ωB97M-V/SMD//B3LYP-D4 predicts that transition state 1 in the aqueous-phase Zn–Te scission of the ZnTe model cluster Zn(OH)(H2O)2-TeH by HCl (3 further explicit waters, etchant at 1 mol/L, its parts already together, a path on which the metal first binds the new group; at this point: Zn-Cl forms) has a Wiberg bond index of the Zn–Te bond to the leaving group of 0.46, a charge of the central Zn in Knizia's intrinsic atomic orbital scheme of 1.41 e, a partial charge on the leaving tellurium from intrinsic atomic orbital analysis of -0.65 e and a bond order (Wiberg) of the nascent Zn–Cl bond of 0.05.